Calculations on Si:In (Fd-3m, [In] = 2.3×10²⁰ cm⁻³, 0.463% of Si sites) (periodic dopants in the neutral charge state, lattice vectors of the r2SCAN-relaxed undoped host, spin-orbit effects omitted) with DFT (r2SCAN) (remark: not checked against measurements) yield a Fermi level position below the VBM in a rigid-band model of the undoped host with the same number of holes of 0.118 eV and a D(E_F) for rigid bands of the pure host at matched hole density of 3e+21 per eV per cm³.

Calculations on a 0°-aligned SnS2 bilayer with AbC-BcA stacking order (atomic planes listed from the bottom, A/B/C for anions and a/b/c for cations) with optB86b-vdW (remark: not checked against measurements) yield an absolute VBM position (referenced to the vacuum above) of -6.867 eV and a conduction band minimum relative to the top vacuum level of -5.596 eV.

With hybrid DFT (HSE06), we obtain for Pca2_1 Hf0.5Zr0.5O2:(Gd,Ce) with 12.5% Gd and 6.25% Ce on the cation sublattice and 3.12% charge-compensating V_O on the O sublattice (cell and ions relaxed to zero stress, single Hf13Zr13Gd4Ce2O62 SQS cell) (remark: not checked against measurements; the polar phase is strongly distorted; a more distorted form of the stress-free polar phase is lower) a VRH bulk modulus of 202 GPa and a modulus of rigidity (Hill average) of 80 GPa.

Calculations on the aqueous Si(OH)3-CH2SiH3 + HF reaction (Si-C cleavage, SiC or SiCO cluster model) (with 3 extra explicit water molecules and 1 M etchant, via a direct route with no adduct, other than the lowest route identified) with PBE0-D3(BJ)/SMD//B3LYP-D4 (remark: this method missed its lab check) yield a maximum Gibbs energy rise from the reactants or any minimum to a later transition state at 25 °C of 165.0 kJ/mol.